| Compound | Space group | System | Method | Remark | Result | observed |
|---|---|---|---|---|---|---|
| double perovskite OsCuSr2O6 | - | - | r²SCAN | - | a 5.322 Å; lattice parameter c 8.671 Å; calculated density 7.100 g/cm³; mean nearest-neighbour distance 2.060 Å; shortest interatomic distance 1.900 Å | - |
| Al2Cu3Ni | P3m1 | - | r²SCAN+rVV10 | doubtful: a missing or small moment may come from starting with too little spin, or none | DOS near EF (about ±0.4 eV) 0.494 states/eV per atom | - |
| TaNa2CsS4 | I-42m | - | PET-MAD-S 1.6+D3(BJ) (machine-learned potential) | - | elastic constant C44 6.79 GPa; Poisson's ratio from the Hill-averaged bulk and shear moduli 0.329; longitudinal acoustic velocity (polycrystalline average) 3.297 km/s; polycrystalline transverse sound velocity 1.663 km/s; Debye temperature ΘD from the average sound velocity 181.1 K | - |
| ScSeS | P21 | (100)-oriented surface, 11.0 Å thick layer | r²SCAN | doubtful: differences from other cells or methods may come from unequal k-meshes, smearings or other settings | surface energy σ 0.60 J m⁻² | - |
| Zn2BeMgO4 | I-42m | (100)-oriented surface, 4.4 Å thick layer | BEEF-vdW | - | E_vac − E_VBM 5.84 eV | - |
| Zn4Mg3S5Se2 | R3m | Sb-for-Se substitution (next to 4 Mg), 1 out of 6 | HSE | doubtful: a hybrid seldom loses a moment, so this one has probably kept a false state from its start | theoretical largest gap near EF 1.385 eV; theoretical gap between the highest occupied and lowest unoccupied levels 0.000 eV; total spin moment per cell 0.000 μB; largest local spin magnetic moment μ_spin 0.000 μB | - |
| EuPdGe3 | I4mm | (100) surface, 8.9 Å film | HSE | - | DOS near EF (about ±0.2 eV) 0.317 states/eV per atom; largest local spin magnetic moment μ_spin 6.954 μB | - |
| Rh3Ru11 | P3m1 | Cu-for-Rh substitution (site 2 of 3), doped with 16.7% copper | r²SCAN+SOC | doubtful: the differences between the cells may be largely numerical noise or rounding | DOS near EF (about ±0.4 eV) 0.905 states/eV per atom | - |
| AlFeGe | P4/nmm | - | HSE | - | theoretical band gap 0.00 eV | - |
| RbSbTe2 | R-3m | - | AM05 | - | theoretical largest gap near EF 0.698 eV; theoretical gap between the highest occupied and lowest unoccupied levels 0.698 eV | - |
| Zn2Hg2S3Te | P3m1 | (11-20)-oriented surface, 4.0 Å thick layer | HISS | doubtful: it includes the strain energy of another functional's geometry | surface energy σ 0.10 J m⁻² | - |
| TiZr3Hf4O4 | Cm | - | vdW-DF-cx | - | DOS near EF (about ±0.4 eV) 0.333 states/eV per atom | - |
| scrutinyite (PbO2) | - | - | r²SCAN | - | compression modulus 125 GPa | bulk modulus 141 GPa (II) |
| CuNi3 | C2/m | - | vdW-DF2 | - | DOS near EF (about ±0.2 eV) 1.299 states/eV per atom; ⟨vF⟩ 2.185 10⁵ m/s; spin polarisation of the electronic states near the Fermi level -67.60 %; largest local spin magnetic moment μ_spin 0.460 μB | - |
| α-Ta2C | - | Pb-for-Ta substitution, 1 out of 18 | r²SCAN | - | substitutional energy 5.08 eV | - |
| Al4BaO7 | P63/m | - | r²SCAN-L | - | theoretical band gap 4.93 eV | - |
| CrMgCs2H6 | P-3m1 | neutral Cs interstitial, supercell size: 30 atoms, reference: pure elements | r²SCAN | doubtful: a label or description may not fit the structure that was computed | formation enthalpy 2.57 eV | - |
| OsCs2Cl6 | Fm-3m | (111)-oriented surface, 11.7 Å thick layer | GGA-PBEsol | - | DOS near EF (about ±0.2 eV) 0.752 states/eV per atom; spin polarisation of the electronic states near the Fermi level -99.99 %; largest local spin magnetic moment μ_spin 1.418 μB | - |
| AlGa4P4As | I-4m2 | (100)-oriented surface, 5.8 Å thick layer | HSE12 | doubtful: it includes the strain energy of another functional's geometry | surface energy σ 0.93 J m⁻² | - |
| TiTa4Mo5 | P4/mmm | (110) surface, 9.0 Å film | HSE03 | - | theoretical band gap 0.00 eV | - |
| AlCoCl6 | C2 | - | r²SCAN+rVV10 | doubtful | average electron effective mass 4.57 m_0 | - |
| TaZr5Hf2N8 | P1 | O-for-N substitution (site 8 of 8), 1 out of 16 | BEEF-vdW | doubtful: it includes the strain energy of another functional's geometry | substitutional energy -1.81 eV | - |
| CoPt2Pd | P4/mmm | Au substituting for Pd, 1 in 8 | GGA-PBEsol | - | DOS near EF (about ±0.4 eV) 1.126 states/eV per atom; spin polarisation of the electronic states near the Fermi level -26.54 %; largest local spin magnetic moment μ_spin 2.017 μB | - |
| SrN | C2/m | (001) surface, 6.6 Å film | HISS | - | E_vac − E_VBM 1.62 eV | - |